Compound	Symmetry	System	Method	Calculated minimum direct band gap [eV]	observed
MgSiO3	C2/m	(100) surface, 12.3 Å film	vdW-DF	4.897	bulk MgSiO3 (enstatite, Pbca): band gap = 8.8 eV (300 K, normal-incidence specular reflectance)